- Hf$_3$ZrV$_4$C$_6$N$_2$ (No. 6): r²SCAN+SOC (remark: doubtful: it includes the strain energy of another functional's geometry) mixing enthalpy with respect to R$\bar{3}$m Hf$_2$V$_2$C$_3$N and R$\bar{3}$m Zr$_2$V$_2$C$_3$N 0.269 meV/atom